First-principles data

tetragonal In2GaSb3 (space group I-4m2) / MACE-MPA-0 (machine-learned potential) / bulk modulus: 44 GPa
orthorhombic PbSi2N4 (space group Imma) / GFN1-xTB (tight binding) / lowest optical phonon at the zone centre (negative if imaginary): 82.09 cm⁻¹
tetragonal WTeO6 (space group P4mm) / LDA+U (remark: doubtful) / hole mass (harmonic mean over directions): 1.393 m_e
trigonal RuCo2Si6 (space group P-3m1), +2% isotropic strain within the (11-20) plane / DFT (LDA) / density of states within about 0.2 eV of the Fermi level: 0.373 states/eV per atom / mean in-plane stress, positive in tension: 5.087 GPa